DFT results

| Crystal | Symmetry | Functional | Result |
|---|---|---|---|
| RaCu₂TiS₄ | P3₁21 | HSE06 | theoretical electronic band gap 2.21 eV |
| Ti₃₆SnSi₁₇N₁₈ | P6̄m2 | r²SCAN | ΔHf -1.30 eV/atom |